DFT results

Formula; Space group; Case; Functional; Mean surface energy [J/m²]; Mean tensile surface stress averaged over directions [N/m]
Mo15S19; P63/m; (0001) surface plane, S-terminated, with 3 Mo, 3 S and S beneath and, on the other side, S-terminated, with 3 Mo, 3 S and Mo3S3 beneath; DFT-r2SCAN; 0.69; 0.0
BCo6Ti2; Fm-3m; (100) surface plane, Co4B-terminated, with Co beneath and, on the other side, Co-terminated, with 2 Ti beneath; DFT-r2SCAN; 2.86; 2.5
antiperovskite CCo3Zn; -; (100) surface plane, CoZn-terminated, with Co2C beneath and, on the other side, Co2C-terminated, with CoZn beneath; DFT-r2SCAN; 1.88; 2.2
Al20Cr2La; Fd-3m; (110) surface plane, terminated by 5 Al, with 2 Al beneath and, on the other side, LaCrAl5-terminated, with 5 Al beneath; DFT-r2SCAN; 1.19; 1.5
Al3CoTa2; R-3m; (01-12) surface plane, terminated by a half layer of Ta, with CoAl beneath and, on the other side, terminated by a half layer of Ta, with 2 Al beneath; DFT-r2SCAN; 2.61; 2.1
AsS3Sb; Pnma; (102) surface plane, Sb-terminated, with S, AsS3 (out of As2S3), S, Sb, As2S2 (out of As2S3) and S beneath and, on the other side, terminated by S (out of As2S3), with S, Sb, As (out of As2S3) and 2 S beneath; r2SCAN+rVV10; 0.25; 0.0
La8Nb7O22; Ccc2; (110) surface plane, LaNbO2-terminated, with LaO beneath and, on the other side, O-terminated, with O and NbO beneath; DFT-r2SCAN; 1.69; 0.9
Al16Ir7Sc6; Fm-3m; (110) surface plane, Sc2Ir3Al8-terminated, with 2 Al beneath and, on the other side, terminated by 2 Al, with 2 Sc beneath; DFT-r2SCAN; 1.75; 2.2
BaAgInGe2; I-4m2; (101) surface, ending in Ag over Ge and, on the other side, ending in Ba over In; DFT-r2SCAN; 0.63; 1.1
FeMn3Ta4; Pmmm; (011) surface plane, TaMn-terminated, with TaMn and TaFe beneath and, on the other side, TaMn-terminated, with TaFe beneath; DFT-r2SCAN; 2.87; 2.8
As2Mn3O2Sr2; I4/mmm; (114) surface plane, Mn-terminated, with SrAs beneath and, on the other side, SrAs-terminated, with Mn2O2 beneath; DFT-r2SCAN; 1.01; 0.6
La5O12Sn2; C2/m; (100) surface plane, terminated by a half layer of O, with 2 O and 2 La beneath and, on the other side, terminated by a half layer of O, with LaSn2O4 beneath; DFT-r2SCAN; 0.95; 1.1
Al2N3Ti5; R-3m; (0001) surface plane, Ti-terminated, with N and Ti beneath and, on the other side, Al-terminated, with Ti, N and Ti beneath; DFT-r2SCAN; 2.44; 1.2
Sc3Co2Si3; Cmcm; (001) surface, ending in Sc over Co and, on the other side, ending in ScSi over Sc; DFT-r2SCAN; 1.63; 1.4
TlFe2S2; Cmcm; (041) surface, ending in half a plane of Tl over S; DFT-r2SCAN; 0.52; 0.4
BiHf2InPd2; I-42d; (001) surface plane, terminated by 2 Pd, with Hf2InBi beneath and, on the other side, Hf2InBi-terminated, with 2 Pd beneath; DFT-r2SCAN; 1.70; 1.9